rhombohedral TiSHBr (space group No. 160), in the TiSHCl lattice; rVV10; median optical transition energy 3.763 eV; hole effective mass mh* harmonically averaged over directions 2.343 m₀